We ran PBEsol on Co2PtSi6 (Immm) (-2.25% biaxial strain in the (100) plane) and found that its density of states within about 0.2 eV of the Fermi level is 0.277 states/eV per atom, its energy relative to the unstrained cell is 13.16 meV/atom and its mean in-plane stress, positive in tension is -6.937 GPa.
We ran RPBE on rock-salt HfN (Fm-3m, No. 225) and found that its density of states within about 0.2 eV of the Fermi level is 0.320 states/eV per atom.
We ran PBEsol on γ′-TaCo3 (biaxially strained by -0.75% in the (110) plane) and found that its density of states within about 0.2 eV of the Fermi level is 0.951 states/eV per atom, its mean Fermi velocity is 2.614 10⁵ m/s, its energy relative to the unstrained cell is 2.454 meV/atom and its mean in-plane stress, positive in tension is -4.312 GPa.
We ran PBEsol on YGaTl (P-62m) (on the lattice of YGaSn) and found that its density of states within about 0.2 eV of the Fermi level is 0.639 states/eV per atom.